{"formula": "YCo2P2", "sg": "P-3m1", "case": "C substituting for P, 1 in 12", "xc": "PBEsol+DMFT", "largest long-lived d-shell local moment in the paramagnetic state [μ_B]": 0.184, "maximum short-time (τ = 0) d-shell moment [μ_B]": 1.449}
{"formula": "NiGe", "sg": "#198", "xc": "HSE06", "near-Fermi-level density of states (DOS, window half-width ≈ 0.4 eV) [states/eV per atom]": 0.300}
{"formula": "SrCu2Al3", "sg": "#63", "case": "neutral Al vacancy (V_Al) (7-fold site), 24-atom cell", "xc": "PBEsol", "near-Fermi-level density of states (DOS, window half-width ≈ 0.4 eV) [states/eV per atom]": 0.330}
{"formula": "Cr2TiHf2N5", "sg": "#44", "xc": "PBEsol", "volume per atom [Å³/atom]": 9.8}
{"formula": "LaNi3GaB", "sg": "#162", "case": "neutral Ni on the B site (Ni_B), 36-atom cell", "xc": "r2SCAN", "mean radial shift ⟨Δr⟩ of the defect's first neighbours (negative if inward) [Å]": 0.240, "maximum displacement of a host atom from its unrelaxed position [Å]": 0.248}
{"formula": "Hf2PtSe4Te2", "sg": "#8", "case": "nanosheet, 2 layers", "xc": "TASK", "remark": "doubtful", "electron affinity (EA) [eV]": 4.50}
{"formula": "Cs2PdHgCl6", "sg": "#139", "case": "(100) surface, 7.4 Å film", "xc": "PBEsol", "surface energy [J/m²]": 0.16}
{"formula": "Cs2Cd2SPo2", "sg": "#12", "case": "(010) surface, 7.1 Å film", "xc": "r2SCAN", "ionization potential (IP) [eV]": 4.45}
{"formula": "Co2LiGe", "sg": "#123", "xc": "r2SCAN", "near-Fermi-level density of states (DOS, window half-width ≈ 0.4 eV) [states/eV per atom]": 0.615}
{"formula": "Zr2NbSi2", "sg": "#127", "case": "W on the Nb site (W_Nb), 1 in 6", "xc": "HSE06", "remark": "doubtful: it includes the strain energy of another functional's geometry", "energy of substitution [eV]": 0.72}
{"formula": "Y6SiS5", "sg": "#12", "xc": "WC", "near-Fermi-level density of states (DOS, window half-width ≈ 0.4 eV) [states/eV per atom]": 0.380}
{"formula": "Ba2Zn4In3Sn", "sg": "#115", "case": "Au on the Zn site (Au_Zn) (site 2 of 3), 1 in 16", "xc": "WC", "remark": "doubtful: it includes the strain energy of another functional's geometry", "energy of substitution [eV]": -0.62}
{"formula": "Pd2AgCu3", "sg": "#123", "case": "(101) surface, 8.5 Å film", "xc": "TM", "near-Fermi-level density of states (DOS, window half-width ≈ 0.2 eV) [states/eV per atom]": 0.361}
{"formula": "LaAuInGa2", "case": "(100) slab, about 9 Å thick ({100} on the underlying tetragonal axes), with Sn for the outermost Ga", "xc": "MS-B86bl", "E_vac − EF [eV]": 3.92}
{"formula": "Mg9LaRh3", "sg": "#2", "xc": "PBEsol", "near-Fermi-level density of states (DOS, window half-width ≈ 0.4 eV) [states/eV per atom]": 0.655}
{"formula": "BaMoO3", "sg": "#194", "xc": "r2SCAN", "near-Fermi-level density of states (DOS, window half-width ≈ 0.4 eV) [states/eV per atom]": 0.368}
{"formula": "PdNi2P", "case": "(010) film, about 8 Å thick (on the ordered crystal's own axes), with Li for the outermost Pd", "xc": "HSE06", "near-Fermi-level density of states (DOS, window half-width ≈ 0.2 eV) [states/eV per atom]": 0.276}
{"formula": "Ga2S2Te", "sg": "#109", "case": "Mo on the Ga site (Mo_Ga), 1 in 16", "xc": "HSE06", "remark": "doubtful: the run may have ended in a false, metastable or unconverged electronic or spin state", "theoretical widest band gap in the vicinity of the Fermi level [eV]": 1.217, "theoretical energy of the lowest unoccupied state relative to the highest occupied state [eV]": 1.217, "net spin magnetization integrated over the cell [μ_B]": 1, "maximum local spin moment [μ_B]": 0.693}
{"formula": "BaSiSe3", "sg": "C2/m", "case": "(001) surface, 10.7 Å film", "xc": "PBEsol", "electron affinity (EA) [eV]": 2.72}
{"formula": "TiTa2W2Mo4", "sg": "#12", "case": "(001) surface, 13.4 Å film", "xc": "vdW-DF3-opt2", "remark": "doubtful: it includes the strain energy of another functional's geometry", "surface energy [J/m²]": 3.01}
{"formula": "Ni2AuIn2", "sg": "#156", "case": "neutral Au vacancy (V_Au) (11-fold site), 30-atom cell", "xc": "r2SCAN", "near-Fermi-level density of states (DOS, window half-width ≈ 0.4 eV) [states/eV per atom]": 0.586}
{"formula": "Sn4Ge4S3Se5", "sg": "#6", "case": "Sb on the Se site (Sb_Se) (site 4 of 5), 1 in 10", "xc": "PET-OMat-S (machine-learned potential)", "remark": "doubtful: it includes the strain energy of another functional's geometry", "energy of substitution [eV]": 1.45}
{"formula": "MgGaNO", "sg": "#29", "xc": "MACE-MPA-0+D3(BJ) (machine-learned potential)", "volume per atom [Å³/atom]": 11.9}
{"formula": "CaAuP", "sg": "P63/mmc", "case": "(11-20) surface, 4.2 Å film", "xc": "HSE06", "electron affinity (EA) [eV]": 3.02}
{"formula": "PtZn7", "sg": "#225", "case": "Ga on the Pt site (Ga_Pt), 1 in 4", "xc": "HSE06", "near-Fermi-level density of states (DOS, window half-width ≈ 0.4 eV) [states/eV per atom]": 0.267}
{"formula": "WIr2Al", "sg": "#123", "case": "(110) surface, 8.0 Å film", "xc": "SCAN+rVV10", "near-Fermi-level density of states (DOS, window half-width ≈ 0.2 eV) [states/eV per atom]": 0.634}
{"formula": "Sr6Co2C6P5N", "sg": "#6", "xc": "r²SCAN+rVV10", "average electron effective mass [m₀]": 1.12}
{"formula": "Rb4SeTe", "sg": "R-3m", "xc": "r2SCAN", "theoretical VBM–CBM gap [eV]": 2.16}
{"formula": "Ti4AlSnC2", "sg": "#187", "case": "neutral Al vacancy (V_Al), 32-atom cell, from the pure elements", "xc": "HSE06", "remark": "doubtful: it includes the strain energy of another functional's geometry", "ΔEf [eV]": 3.23}
{"formula": "Fe4Ir4Mn4AlGa3", "sg": "P-43m", "xc": "LDA", "remark": "doubtful", "volume per atom [Å³/atom]": 12.0}
{"formula": "Fe2PVO7", "case": "(010) slab, about 8 Å thick ({11-20} on the underlying hexagonal axes), with Se for the outermost O", "xc": "HSE06", "maximum local spin moment [μ_B]": 3.503}
{"formula": "AgOF", "sg": "#12", "case": "(010) surface, 9.6 Å film", "xc": "r²SCAN-L", "remark": "doubtful: it includes the strain energy of another functional's geometry", "surface energy [J/m²]": 0.15}